Computed values

| compound | system | theory | remark | energy required to break the bond at T = 0 K [eV] |
|---|---|---|---|---|
| bond scission in a free Hf(CF<sub>3</sub>)Cl<sub>3</sub> molecule to form HfCl<sub>3</sub> and CF<sub>3</sub> | - | B2GP-PLYP-D3(BJ)//ωB97X-D3(BJ) | not checked against measurements | 3.14 |
| the gas-phase dissociation ScCl2(NEtMe) → ScCl2 + NEtMe | - | PBE0-D3(BJ)//ωB97X-D3(BJ) | not checked against measurements | 3.84 |
| gas-phase dissociation TaF5(NHMe2) → TaF4(NHMe2) + F | - | ωB97M-V//ωB97X-D3(BJ) | not checked against measurements | 6.28 |
| gas-phase dissociation pyrrole → C4H4N (SMILES C1=C[N]C=C1) + H | - | PBE0-D3(BJ)//ωB97X-D3(BJ) | not checked against measurements | 3.98 |
| the gas-phase dissociation ZnCl(Me-amd) → ZnCl + Me-amd | Me-amd: N,N'-dimethylacetamidinato | ωB97M-V//ωB97X-D3(BJ) | not checked against measurements | 3.70 |
| gas-phase dissociation Si(OtBu)2 → Si(OtBu) + OtBu | - | B2GP-PLYP-D3(BJ)//ωB97X-D3(BJ) | not checked against measurements | 4.83 |
| gas-phase dissociation SiMe2(NEt2) → SiMe2 + NEt2 | - | PBE0-D3(BJ)//ωB97X-D3(BJ) | not checked against measurements | 2.93 |
| separation of gas-phase Ir(O<sub>2</sub>CH) into neutral Ir and O<sub>2</sub>CH fragments | - | r2SCAN-D4//ωB97X-D3(BJ) | not checked against measurements; a ground state's spin is unsure | 3.06 |
| gas-phase dissociation SiF3(acac) → SiF2(acac) + F | acac: acetylacetonato | B2GP-PLYP-D3(BJ)//ωB97X-D3(BJ) | not checked against measurements | 5.06 |
| gas-phase dissociation GeH3(NEt2) → GeH3 + NEt2 | - | PBE0-D3(BJ)//ωB97X-D3(BJ) | not checked against measurements | 2.80 |
| gas-phase dissociation 1-C4H8 → CH2CHCH2CH2 + H | parent molecule: 1-butene | ωB97M-V//ωB97X-D3(BJ) | not checked against measurements | 4.29 |
| the gas-phase dissociation HfCl3(OH) → HfCl3 + OH | - | CCSD(T)//ωB97X-D3(BJ) | not checked against measurements | 5.80 |
| reaction CoF<sub>3</sub>(g) → CoF<sub>2</sub>(g) + F(g) | - | ωB97M-V//ωB97X-D3(BJ) | not checked against measurements | 2.90 |
| the gas-phase dissociation ZrCl3Br → ZrCl2Br + Cl | - | PBE0-D3(BJ)//ωB97X-D3(BJ) | not checked against measurements | 4.86 |
| bond scission in a free RuI<sub>2</sub>(CO) molecule to form RuI<sub>2</sub> and CO | - | B2GP-PLYP-D3(BJ)//ωB97X-D3(BJ) | not checked against measurements | 1.75 |
| gas-phase dissociation borazine → H5B3N3 (SMILES [B]1NBNBN1) + H | - | CCSD(T)//ωB97X-D3(BJ) | not checked against measurements | 4.60 |
| the gas-phase dissociation SiH2 → SiH + H | - | CCSD(T)//ωB97X-D3(BJ) | not checked against measurements | 3.24 |
| the gas-phase dissociation BCl(OtBu) → BCl + OtBu | - | PBE0-D3(BJ)//ωB97X-D3(BJ) | not checked against measurements | 4.39 |
| bond breaking in a free LuI molecule to give neutral Lu and I atoms | - | B2GP-PLYP-D3(BJ)//ωB97X-D3(BJ) | not checked against measurements; includes a large, rough spin-orbit shift; an atom's spin-orbit lowering may be too small | 4.22 |
| gas-phase dissociation MoMeCl2 → MoMeCl + Cl | - | PBE0-D3(BJ)//ωB97X-D3(BJ) | not checked against measurements | 4.06 |
| gas-phase dissociation Rh(OMe)3 → Rh(OMe)2 + OCH3 | - | ωB97M-V//ωB97X-D3(BJ) | not checked against measurements; unsure, as CCSD(T) disagrees | 2.02 |
| reaction SbHBr(g) → SbH(g) + Br(g) | - | CCSD(T)//ωB97X-D3(BJ) | not checked against measurements | 2.53 |
| bond scission in a free CH<sub>2</sub>FCF<sub>3</sub> molecule to form CF<sub>3</sub> and CH<sub>2</sub>F | parent molecule: 1,1,1,2-tetrafluoroethane | B2GP-PLYP-D3(BJ)//ωB97X-D3(BJ) | not checked against measurements | 4.03 |
| gas-phase dissociation SiEtCl3 → SiCl3 + C2H5 | - | PBE0-D3(BJ)//ωB97X-D3(BJ) | not checked against measurements | 3.70 |
| gas-phase dissociation BH3(SMe2) → BH2(SMe2) + H | - | r2SCAN-D4//ωB97X-D3(BJ) | not checked against measurements | 3.78 |
| bond scission in a free Co(SiH<sub>3</sub>)(CO)<sub>4</sub> molecule to form Co(CO)<sub>4</sub> and SiH<sub>3</sub> | - | ωB97M-V//ωB97X-D3(BJ) | not checked against measurements; the double hybrid and the other functionals disagree | 2.31 |
| gas-phase dissociation Sn(nBu)Cl2 → SnCl2 + nBu | - | B2GP-PLYP-D3(BJ)//ωB97X-D3(BJ) | not checked against measurements | 0.86 |
| bond scission in a free SnCl(NH<sub>2</sub>)<sub>2</sub> molecule to form SnCl(NH<sub>2</sub>) and NH<sub>2</sub> | - | PBE0-D3(BJ)//ωB97X-D3(BJ) | not checked against measurements | 1.21 |
| gas-phase dissociation Al(acac)3 → Al(acac)2 + acac | acac: acetylacetonato | PBE0-D3(BJ)//ωB97X-D3(BJ) | not checked against measurements | 4.30 |
| reaction RuOI(g) → RuI(g) + O(g) | - | ωB97M-V//ωB97X-D3(BJ) | not checked against measurements; unsure, as CCSD(T) disagrees; a ground state's spin is unsure | 4.39 |
| reaction SO<sub>2</sub>Cl(g) → SO<sub>2</sub>(g) + Cl(g) | - | ωB97M-V//ωB97X-D3(BJ) | not checked against measurements | 0.42 |
| gas-phase dissociation BH2(NEt2) → BH2 + NEt2 | - | B2GP-PLYP-D3(BJ)//ωB97X-D3(BJ) | not checked against measurements | 5.54 |